Calculated properties

WZ GaAs, (10-10) facet, 10.3 Å slab; HSE06@PBE; CBM depth below vacuum: 3.55 eV [measured: GaAs (F-43m): electron affinity 4.07 eV (p-type)]
ordered Cd0.25Hg0.25Zn0.5S (space group Cm), (010) facet, 7.9 Å slab; r²SCAN; CBM depth below vacuum: 4.03 eV